Simulation summary

We ran r2SCAN+rVV10 on tetragonal ThCo (space group #141) and found that its ρ is 12.01 g/cm3, its decomposition energy ΔE_d (compound minus competing phases) is 11 meV atom⁻¹, its atomization energy per atom is 5.83 eV atom⁻¹ and its DOS(E_F) is 0.71 per eV per atom.
We ran r2SCAN on NaLiRh5Au5In20 (space group Cm) and found that its ρ is 9.30 g/cm3, its decomposition energy ΔE_d (compound minus competing phases) is 34 meV atom⁻¹, its atomization energy per atom is 3.33 eV atom⁻¹ and its DOS(E_F) is 0.41 per eV per atom.